PET-OMAD-S (machine-learned potential) predicts that tetragonal intermetallic Mg₆CdAl in P4/mmm, #123 has a bulk modulus of 44 GPa.
SevenNet-l3i5 (machine-learned potential) predicts that orthorhombic ordered Mg₀.₅Hg₀.₅O in Pmmn, #59 has a bulk modulus of 99 GPa.
PBEsol gives orthorhombic La₄In₅S₁₃ (lanthanum indium sulfide) in Pbam, #55 a bulk modulus of 72 GPa.
HSE06 gives cubic intermetallic NbNi₄Al in F-43m, #216 a bulk modulus of 210 GPa.